RPBE//r2SCAN+rVV10 predicts that the etch reaction HfF4(s) + 2 HCOOH(g) → HfF2(HCOO)2(g) + 2 HF(g) of HfF4 (bulk) (C2/c) (remark: only r2SCAN+rVV10 has a lab check's verdict) has an overall reaction energy, normalised to the number of atoms removed of 1.27 eV. rev-vdW-DF2//r2SCAN+rVV10 gives the reaction Mo* + 3 HCOOH(g) → Mo(HCOO)3(g) + 1.5 H2(g) at the added Mo atom (originally bonded to 4 Mo) on Mo(110) (one adatom) (1.75 nm² cell) (remark: not checked against measurements) an overall reaction energy, normalised to the number of atoms removed of 0.19 eV.